{"compound": "a-GaZnO (Ga:Zn = 1:5)", "system": "O atom (bonded to 4 Zn; 3.84 Å from the defect) at interstitial H (charge -1; as a hydroxyl; nearest metals Ga at 2.4 Å, Zn at 2.4 Å, Zn at 2.8 Å, Zn at 3.0 Å and Zn at 3.1 Å)", "method": "LAK on r2SCAN geometries", "remark": "such values missed their lab check; a learned potential made the glass; metals trap two of the electrons, and in HSE06 such forms are almost never as stable as charge +1; includes a lasting rearrangement of the glass", "electric quadrupole coupling constant C_Q of the O-17 nucleus [MHz]": -1.82}
{"compound": "amorphous In-Ga-Zn oxide (In:Ga:Zn = 2:1:3)", "system": "O atom (bonded to 2 In and 2 Zn; 2.84 Å from the defect) at interstitial H (charge +1; as a hydroxyl; nearest metals In at 2.5 Å, Zn at 2.6 Å, In at 2.6 Å, Zn at 2.7 Å and Zn at 2.8 Å)", "method": "r2SCAN meta-GGA", "remark": "such values missed their lab check; a learned potential made the glass", "electric quadrupole coupling constant C_Q of the O-17 nucleus [MHz]": -3.48, "η (EFG)": 0.28}